Within r2SCAN meta-GGA, an O atom occupying a N lattice site (next to 3 Hf and 3 V) in Hf2TiVN4 (No. 166) (6.25% O substitution) is found to have a N(E) within ~0.4 eV of EF of 0.420 states/eV per atom, a spin polarization near EF of 15.58 %, a net μ_spin per cell of 2.659 μB and a max. atomic spin moment ms of 0.627 μB.

SrAgSi (No. 194) was studied in MS-PBEl, where its N(E) within ~0.4 eV of EF equals 0.636 states/eV per atom.

Within DFT (PBEsol), a neutral Cu-on-Fe antisite defect in CuMnFe4O8 (No. 216) (28 atoms/cell) is found to have a N(E) within ~0.4 eV of EF of 0.795 states/eV per atom, a spin polarization near EF of -56.35 %, a net μ_spin per cell of 17.86 μB and a max. atomic spin moment ms of 3.453 μB.

A neutral Mn-site vacancy (site 1 of 2) in Mn4GeS8 (No. 166) (26 atoms/cell) was studied in HSE06 hybrid DFT, where its N(E) within ~0.4 eV of EF equals 0.172 states/eV per atom, its spin polarization near EF equals 61.17 %, its net μ_spin per cell equals 21.39 μB and its max. atomic spin moment ms equals 4.305 μB.

Within r2SCAN meta-GGA, a neutral Gd-on-Mn antisite in GdV4Mn3O12 (Im-3) (40-atom cell) is found to have a N(E) within ~0.4 eV of EF of 0.370 states/eV per atom, a spin polarization near EF of 99.27 %, a net μ_spin per cell of 57 μB and a max. atomic spin moment ms of 6.795 μB.

An Al atom occupying a Sn lattice site in Pd9Sn2Bi (No. 123) (on 1 of 4 sublattice sites) was studied in HSE06 hybrid DFT (remark: doubtful: the average over energy may be far from the value at the Fermi level itself, and can even change the other way), where its N(E) within ~0.4 eV of EF equals 0.167 states/eV per atom.

NbW3S6Se2 (No. 44) was studied in v2-sregTM (remark: doubtful), where its N(E) within ~0.4 eV of EF equals 0.267 states/eV per atom.

Within LAK, Ta3NbCr8 (No. 115) is found to have a N(E) within ~0.4 eV of EF of 0.892 states/eV per atom.

Within DFT (PBEsol), a neutral Pd-site vacancy in VPt6Pd (No. 123) (32 atoms/cell) is found to have a N(E) within ~0.4 eV of EF of 1.079 states/eV per atom.

Within DFT-LDA, ScZrRh6 (No. 123) is found to have a N(E) within ~0.4 eV of EF of 0.978 states/eV per atom.

A neutral Pt-site vacancy in ZrPtSi (No. 186) (36 atoms/cell) was studied in TM, where its N(E) within ~0.4 eV of EF equals 0.273 states/eV per atom.

Within r2SCAN meta-GGA, a K atom occupying a Sr lattice site in Ba5Sr2Ca5 (No. 12) (on 1 of 6 sublattice sites) is found to have a N(E) within ~0.4 eV of EF of 1.391 states/eV per atom.